Simulation summary

| Crystal | Space group | System | Theory | E(ε) − E(0) [meV per atom] | Average in-plane normal stress (+ tensile, − compressive) [GPa] |
|---|---|---|---|---|---|
| Ga3NP2 | Imm2 | -0.8% biaxial strain in the (001) plane | MS-PBEl | 1.036 | -1.349 |